Computed values

Co2NiAgAl4 (space group Cmmm), (100) surface, 6.0-Å-thick slab; DFT (r2SCAN); WF: 3.85 eV
AuNiSb (space group F-43m), (110) surface, 6.4-Å-thick slab; MS-B86bl; WF: 4.61 eV
Y2ScAu (space group Imm2), (100) surface, 7.1-Å-thick slab; DFT (r2SCAN); WF: 3.16 eV
TaCo4Al3 (space group I4/mmm), (100) surface, 8.2-Å-thick slab; hybrid DFT (HSE06) (remark: doubtful); WF: 4.57 eV
Sr2MnTeO6 (space group I4/m), (100) surface, 8.4-Å-thick slab; r2SCAN+rVV10 (remark: not the ground state); WF: 5.14 eV
VCo2NiSi5 (space group Imm2), (100) surface, 5.6-Å-thick slab; DFT (LDA); WF: 4.74 eV
MoRu6, film with its surfaces parallel to the (001) planes, thickness ≈ 12 Å, indexed as {210} in the underlying cubic cell, Fe substituted for the outermost Ru; DFT (PBEsol); WF: 4.29 eV
Co5Ni (space group P-62m), (10-10) surface, 14.8-Å-thick slab; r2SCAN+rVV10; WF: 4.48 eV
Sc2RuZn2 (space group I4/mmm), (101) surface, 12.6 Å film; SG4; WF: 2.98 eV
Sc3Ag2Ga4 (space group C2/m), (001) surface, 7.3-Å-thick slab; hybrid DFT (HSE06); WF: 4.26 eV
FePd3 (space group R-3m), (11-20) surface, 6.8 Å film; r2SCAN+rVV10; WF: 4.58 eV
Zr5In (space group Cmmm), (010) surface, 20.4 Å film; DFT (r2SCAN); WF: 3.86 eV